DFT results

Crystal & Symmetry & Method & R2SCAN gap with the coupling [eV] \\
\hline
Fr2Na3Br5 & #12 & r2SCAN + SOC & 4.33 \\
Ta2O3(SeO4)2 & #166 & r2SCAN + SOC & 3.31 \\
CsKBi2O4 & #5 & r2SCAN + SOC & 2.45 \\
ZrTe3O8 & #206 & r2SCAN + SOC & 4.11 \\